Simulation summary

We ran MGGAC on lutetium substituting for zirconium in ZrS3 [P21/m, #11] (1 in 8) and found that its total magnetic moment per cell is 1.004 Bohr magnetons and its highest spin moment of any atom is 0.096 Bohr magnetons.

When iridium substituting for cobalt (site 1 of 2) in BaCoO3 [R-3m, #166] (1 in 6) is calculated with HSE06, the total magnetic moment per cell is 10 Bohr magnetons and the highest spin moment of any atom is 3.149 Bohr magnetons.

When gallium substituting for zinc in ilmenite-type ZnTiO3 (1 in 8) is calculated with r2SCAN, the total magnetic moment per cell is 1 Bohr magnetons and the highest spin moment of any atom is 0.112 Bohr magnetons.

We ran r2SCAN+D3(BJ) on Re substituting for In in In2Ge2O7 [Fd-3m] (1 in 8) (remark: doubtful) and found that its total magnetic moment per cell is 0.111 Bohr magnetons and its highest spin moment of any atom is 0.073 Bohr magnetons.

When a neutral vacant zinc site (site 2 of 2) in ordered Cd0.4Hg0.2Zn0.4S [Cm, #8] (30-atom cell) is calculated with PBEsol (remark: doubtful), the total magnetic moment per cell is 0.306 Bohr magnetons and the highest spin moment of any atom is 0.041 Bohr magnetons.

When a neutral vacant gallium site (site 2 of 2) in ordered In0.4Ga0.6P [I-4m2, #119] (30-atom cell) is calculated with r2SCAN, the total magnetic moment per cell is 2.925 Bohr magnetons and the highest spin moment of any atom is 0.343 Bohr magnetons.

We ran r2SCAN on iron substituting for molybdenum in wolframite-type MgMoO4 (1 in 4) and found that its total magnetic moment per cell is 2 Bohr magnetons and its highest spin moment of any atom is 1.883 Bohr magnetons.

When arsenic substituting for sulfur (next to 2 Mn and 1 Ta) in a sheet of TaMn2S6 (1 in 18) is calculated with HSE06, the total magnetic moment per cell is 16.48 Bohr magnetons and the highest spin moment of any atom is 3.114 Bohr magnetons.

We ran r2SCANh on Sb substituting for Mg in Mg2AgInS4 [I-42m] (1 in 10) (remark: doubtful) and found that its total magnetic moment per cell is 1 Bohr magnetons.

When a substitutional gadolinium atom in face-centered cubic Ag (1 in 27) is calculated with SOGGA, the total magnetic moment per cell is 6.993 Bohr magnetons and the highest spin moment of any atom is 6.811 Bohr magnetons.

We ran PBEsol+U on iron substituting for manganese in a sheet of Mn2NiO8 (1 in 6) and found that its total magnetic moment per cell is 7 Bohr magnetons and its highest spin moment of any atom is 1.522 Bohr magnetons.

We ran SCAN on phosphorus substituting for sulfur (4-fold site) in NaAsS2 [Cc, #9] (1 in 16) and found that its total magnetic moment per cell is 1 Bohr magnetons and its highest spin moment of any atom is 0.273 Bohr magnetons.

When arsenic substituting for sulfur (site 3 of 5) in Mg3Cd3S5Te [Cm, #8] (1 in 15) is calculated with HSE06 (remark: doubtful), the total magnetic moment per cell is 0.000 Bohr magnetons and the highest spin moment of any atom is 0.149 Bohr magnetons.

When a neutral Te-on-Mn antisite (next to 6 Te and 1 Ti) in Mn2TiCrTe6 [R3] (30-atom cell) is calculated with HSE06, the total magnetic moment per cell is 3.352 Bohr magnetons and the highest spin moment of any atom is 4.512 Bohr magnetons.

When a neutral Se vacancy (next to 2 Hf and 1 V) in a sheet of HfTiV2Se8 (36-atom cell) is calculated with r2SCAN (remark: doubtful), the total magnetic moment per cell is 8.007 Bohr magnetons.

We ran r2SCAN on niobium substituting for indium in CdIn2O4 [I41/amd, #141] (1 in 8) (remark: doubtful: the moment doesn't fit the electron count, so bands are partly filled on this k-mesh) and found that its total magnetic moment per cell is 1.18 Bohr magnetons and its highest spin moment of any atom is 0.576 Bohr magnetons.